Computed values

Calculations on KNi2GeP (Pnma) with r2SCAN+rVV10 yield a V/N of 19.6 Å³ per atom.

Calculations on ZrOSe (P3m1, #156) with r2SCAN+D4 yield a V/N of 18.2 Å³ per atom.